formula	symmetry	case	functional	remark	result	lab value
titanium vanadium oxide Ti2VO6	#14	-	r2SCAN+U	the magnetic order is undecided	largest atomic magnetic moment 0.81 μB; saturation magnetisation μ_0M_s 0.13 T; lowest energy among non-FM spin configurations, referenced to FM 0.0 meV per magnetic atom	-
CuGe3MgN5	#4	-	r2SCAN+rVV10	-	heat of formation -0.36 eV/atom	-
Na3Os5Pb2 intermetallic	#14	-	r2SCAN	-	magnetic moment per atom 0.00 Bohr magnetons per atom	-
barium zinc iridium oxide Ba2ZnIrO6	#166	-	r2SCAN	-	largest atomic magnetic moment 1.14 μB; saturation magnetisation μ_0M_s 0.00 T; lowest energy among non-FM spin configurations, referenced to FM -25 meV per magnetic atom	-
barium lanthanum manganese oxide BaLa2MnO6	#216	-	r2SCAN+U	-	calculated E_g 2.95 eV	-
copper platinum chromium sulfide CuPt3CrS5	#156	-	r2SCAN+rVV10	-	D_calc 8.23 g/cc; formation energy with respect to competing phases 292 meV per atom; cohesive energy of the solid 4.50 eV/atom; Fermi-level density of states 0.62 per eV per atom	-
Ba3P2	R-3c	-	a learned potential, on a structure that the potential relaxed and DFT didn't	-	MLIP-relaxed volume (no DFT relaxation) 40.27 Å^3/atom; formation energy from a machine-learning potential on its own relaxed structure without DFT relaxation -1.143 eV/atom; ΔE_MLIP vs. competing phases (MLIP-relaxed, not DFT-relaxed) 58 meV per atom	Ba3P2 (phase not stated): formation enthalpy = -118 kcal/mol, or -1.02 eV/atom (298 K)
francium mercury oxide Fr2HgO2	#166	-	r2SCAN	-	heat of formation -1.04 eV/atom	-
niobium tungsten oxide NbW3O8	#69	-	r2SCAN+U	-	heat of formation -2.19 eV/atom	-
LaCr3As3	Pnma	-	r2SCAN+rVV10	-	D_calc 6.33 g/cc; formation energy with respect to competing phases 111 meV per atom; cohesive energy of the solid 4.17 eV/atom; Fermi-level density of states 0.35 per eV per atom	-
palladium sulfide Pd3S2	#155	(10-11)-oriented surface	r2SCAN	-	work function Φ 4.90 eV	-
FLuO	#14	-	DD-r2SCANH with spin-orbit coupling	-	smallest vertical gap relative to the band gap E_g, both from DD-r2SCANH 0.09 eV	-
Co4RhPt3 intermetallic	#166	-	r2SCAN	-	heat of formation -0.04 eV/atom	-
AlO4P	#217	-	r2SCAN	-	elastic shear modulus 13 GPa; modulus of elasticity in tension 37 GPa	AlO4P (α-quartz type, P3121): shear modulus = 33.02 GPa (298 K, Hill average from single-crystal constants, ultrasonic pulse)
scandium tin germanide Sc2SnGe	#12	-	r2SCAN	the magnetic order is undecided	largest atomic magnetic moment 0.14 μB; saturation magnetisation μ_0M_s 0.03 T; Fermi-level spin polarization magnitude 22 %	-
iron aluminum bromide FeAl2Br8	#12	-	r2SCAN+U+rVV10	-	magnetic moment per atom 0.00 Bohr magnetons per atom	-